DFT results

diamond cubic Si in Fd-3m, Os on Si's site, in its lowest form at each charge; DFT-r2SCAN; principal value of the isotropic elastic dipole tensor, P, for q = 0 (positive = expansive) -1.1 eV